DFT results

hybrid DFT (HSE06) run on diamond cubic Si in Fd-3m, Se on Si's site next to a vacancy of Si, charge -1, spin 1/2, about Cs symmetry, nucleus: Si with 3 Si at 2.36 to 2.43 Å, with the most spin, mean of 2 alike (remark: sensitive to the k-mesh; the isotropic part lacks core polarization) finished: smallest-magnitude principal value of the ²⁹Si hyperfine tensor = -471 MHz, ²⁹Si principal hyperfine coupling constant (intermediate in magnitude) = -476 MHz, ²⁹Si A-tensor eigenvalue of greatest magnitude = -536 MHz
hybrid DFT (HSE06) run on sinoite (disilicon dinitride oxide), C_N-V_O pair, charge 0, spin 1/2, about C1 symmetry, nucleus: Si with 2 N at 1.76 to 1.77 Å and 1 C at 1.84 Å, 1.84 Å from the atom with the most spin (remark: the isotropic part lacks core polarization) finished: smallest-magnitude principal value of the ²⁹Si hyperfine tensor = 37.9 MHz, ²⁹Si principal hyperfine coupling constant (intermediate in magnitude) = 38.8 MHz, ²⁹Si A-tensor eigenvalue of greatest magnitude = 41.0 MHz
hybrid DFT (HSE06) run on β-trisilicon tetranitride, O_N-O_i pair, charge 0, spin 1/2, on the N site with 3 Si at a mean 1.73 Å, about Cs symmetry, nucleus: Si with 4 N at 1.71 to 1.77 Å, 2.92 Å from the atom with the most spin, mean of 2 alike (remark: the isotropic part lacks core polarization) finished: smallest-magnitude principal value of the ²⁹Si hyperfine tensor = 6.85 MHz, ²⁹Si principal hyperfine coupling constant (intermediate in magnitude) = 9.21 MHz, ²⁹Si A-tensor eigenvalue of greatest magnitude = 9.38 MHz
hybrid DFT (HSE06) run on alpha-quartz SiO2 in P3221, N on O's site next to interstitial F, charge -1, spin 1/2, about C1 symmetry, nucleus: Si with 3 O at 1.66 to 1.72 Å, 1 F at 1.72 Å and 1 N at 1.73 Å, 1.73 Å from the atom with the most spin (remark: the isotropic part lacks core polarization) finished: smallest-magnitude principal value of the ²⁹Si hyperfine tensor = 31.1 MHz, ²⁹Si principal hyperfine coupling constant (intermediate in magnitude) = 33.9 MHz, ²⁹Si A-tensor eigenvalue of greatest magnitude = 34.1 MHz